amorphous SiO₂ with a methylated surface, used as a model of SiOCH, having 2.8 Si-CH₃ and 1.4 OH per square nanometer, reaction O-[C3H9Si]* + Ru(acac)3 → O-Ru(acac)2* + [C3H9Si]acac (Ru(acac)3 = tris(acetylacetonato)ruthenium) at a full inhibitor layer of (dimethylamino)trimethylsilane (bound by SiMe3(NMe2) + H* → SiC3H9* + C2H7N; 0.7 per nm²), 1.45 nm² of surface per supercell / rev-vdW-DF2//r2SCAN+rVV10 (remark: not checked against measurements; a higher saddle may lie on the way; from a constrained structure, not a true saddle; one patch of a glass that a learned potential made; the slab may have a lower form) / transition-state energy relative to the separated reactants: 1.87 eV
a-HfO₂ slab with 6.7 surface OH per nm², reaction Hf(NMe2)4 → HfC8H24N4(H)* (in which the surface's O-H bond parts, with what it took from the surface in brackets; Hf(NMe2)4 = tetrakis(dimethylamido)hafnium) at a full inhibitor layer of methanesulfonic acid (bound by MeSO3H + OH* → CH3SO3* + H2O; 4.2 per nm²), 1.19 nm² of surface per supercell / r2SCAN+rVV10 (remark: not checked against measurements; one patch of a glass that a learned potential made; other bonds change too) / transition-state energy relative to the separated reactants: 0.81 eV / activation energy Ea referenced to the adsorbed state: 1.75 eV / shift of the transition-state energy by the inhibitor, inhibited less uninhibited surface, each at its best site: 3.27 eV
a-Si₃N₄ surface bearing 4.3 NH₂ groups and 4.3 NH groups per nm², reaction Ru(tmm)(CO)3 → Ru(tmm)(CO)2* + CO (Ru(tmm)(CO)3 = tricarbonyl(trimethylenemethane)ruthenium) at a full inhibitor layer of benzenethiol (bound by PhSH + NH2* → C6H5S* + NH3; 3.4 per nm²), 1.16 nm² of surface per supercell / ωB97M-V//r2SCAN+rVV10 (remark: not checked against measurements; a higher saddle may lie on the way; from a constrained structure, not a true saddle; its edge-sharing tetrahedra may be unusually reactive; one patch of a glass that a learned potential made; the slab has a lower form) / transition-state energy relative to the separated reactants: 2.30 eV / activation energy Ea referenced to the adsorbed state: 2.89 eV / shift of the transition-state energy by the inhibitor, inhibited less uninhibited surface, each at its best site: 1.45 eV